1. Mo2SeTe3 (P3m1), neutral Mo vacancy (next to 6 Te), 24-atom cell, from the pure elements: LDA (remark: doubtful: it includes the strain energy of another functional's geometry) formation energy E$_f$ 2.9 eV
2. monoclinic Al$_2$GaN$_3$ (Cm), neutral missing N atom (V$_{N}$) (site 2 of 6), 36-atom cell, chemical potentials of the pure elements: GGA-PBEsol formation energy E$_f$ 6.1 eV
3. monoclinic Al$_3$Ga$_2$InN$_6$ (Cm), neutral missing Ga atom (V$_{Ga}$) (site 2 of 2), 36-atom cell, chemical potentials of the pure elements: MACE-MPA-0+D3(BJ) (machine-learned potential) formation energy E$_f$ 6.9 eV
4. monoclinic AlScGa$_4$As$_6$ (Cm), neutral missing As atom (V$_{As}$) (site 4 of 6), 36-atom cell, chemical potentials of the pure elements: GGA-PBEsol (remark: doubtful: it includes the strain energy of another functional's geometry) formation energy E$_f$ 2.7 eV
5. InGa4AlN6 (P3m1), neutral Ga vacancy (site 4 of 4), 36-atom cell, from the pure elements: PET-OMat-S (machine-learned potential) formation energy E$_f$ 7.0 eV
6. monoclinic Pb$_5$SnS$_4$Se$_2$ (P2/m), neutral S-on-Pb antisite (S$_{Pb}$) (site 3 of 3), 24-atom cell, chemical potentials of the pure elements: PET-MAD-S 1.6 (machine-learned potential) formation energy E$_f$ 3.0 eV
7. monoclinic Si$_6$C$_5$Ge (Cm), neutral Cu interstitial defect (Cu$_{i}$), 24-atom cell, chemical potentials of the pure elements: GGA-PBE formation energy E$_f$ 3.6 eV
8. monoclinic NbTaPdS$_6$ (Cm), neutral H interstitial defect (H$_{i}$), 27-atom cell, chemical potentials of the pure elements: PET-OMat-S (machine-learned potential) (remark: doubtful: it includes the strain energy of another functional's geometry) formation energy E$_f$ 0.0 eV
9. rock-salt BaSe (Fm-3m), neutral O interstitial, 32-atom cell, Ba-rich: PW91 (remark: doubtful: it includes the strain energy of another functional's geometry) formation energy E$_f$ -1.0 eV
10. Mg2Zn3S5 (Cm), neutral S vacancy (site 1 of 5), 30-atom cell, from the pure elements: MACE-MPA-0 (machine-learned potential) formation energy E$_f$ 3.9 eV
11. tetragonal MoWTa (I4mm), neutral missing Ta atom (V$_{Ta}$), 27-atom cell, chemical potentials of the pure elements: GGA-PBEsol formation energy E$_f$ 5.1 eV
12. rhombohedral GaCrO$_3$ (R3c), neutral Ga-on-Cr antisite (Ga$_{Cr}$), 40-atom cell, chemical potentials of the pure elements: MS2 (remark: doubtful: it includes the strain energy of another functional's geometry) formation energy E$_f$ 0.9 eV
13. rhombohedral ZnMg$_3$O$_4$ (R-3m), neutral Zn-on-Mg antisite (Zn$_{Mg}$) (site 2 of 2), 32-atom cell, chemical potentials of the pure elements: SevenNet-l3i5 (machine-learned potential) formation energy E$_f$ 2.7 eV
14. monoclinic NbTaO$_5$ (Pm), neutral missing Nb atom (V$_{Nb}$), 28-atom cell, chemical potentials of the pure elements: vdW-DF-C09 formation energy E$_f$ 15.0 eV
15. orthorhombic Sn$_2$GeSiO$_8$ (Cmm2), neutral missing Sn atom (V$_{Sn}$) (site 2 of 2), 24-atom cell, chemical potentials of the pure elements: GGA-PBEsol (remark: doubtful) formation energy E$_f$ 10.7 eV
16. SiC4 (R3m), neutral C vacancy (site 7 of 8), 40-atom cell, Si-rich: PET-OMat-S (machine-learned potential) formation energy E$_f$ 1.5 eV
17. pyrophanite (TiMnO$_3$) (R-3), neutral missing Ti atom (V$_{Ti}$), 40-atom cell, chemical potentials of the pure elements: GGA-PBEsol (remark: doubtful) formation energy E$_f$ 6.0 eV
18. Hf2ZrTiO8 (I-42m), neutral O vacancy (4-fold site), 24-atom cell, from the pure elements: MACE-MPA-0+D3(BJ) (machine-learned potential) formation energy E$_f$ 5.4 eV
19. tetragonal In$_3$PAs$_2$ (I-4m2), neutral In-on-P antisite (In$_{P}$), referenced to the elemental phases, 30 atoms per supercell, biaxial ε$_∥$ = -1.5% in (001): SevenNet-0+D3(BJ) (machine-learned potential) formation energy E$_f$ 1.5 eV
20. PbSiO3 (Pm-3m), neutral Si-on-Pb antisite, 40-atom cell, from the pure elements: LAK (remark: doubtful: it includes the strain energy of another functional's geometry) formation energy E$_f$ 2.8 eV
21. monoclinic Al$_3$Ti (C2/m), neutral missing Ti atom (V$_{Ti}$), supercell size: 24 atoms, chemical potential limit: Ti-rich: r²SCAN formation energy E$_f$ 2.3 eV
22. tetragonal NiCoSi$_4$ (P4/mmm), neutral Co-on-Ni antisite (Co$_{Ni}$), 24-atom cell, chemical potentials of the pure elements: GGA-PBE formation energy E$_f$ -0.3 eV
23. GeSiO4 (C2221), neutral O vacancy (site 1 of 2), 24-atom cell, from the pure elements: GGA-PBE formation energy E$_f$ 3.7 eV
24. spinel Rh$_2$MnO$_4$, neutral missing O atom (V$_{O}$), 28-atom cell, chemical potentials of the pure elements: GGA-PBEsol (remark: doubtful) formation energy E$_f$ 3.0 eV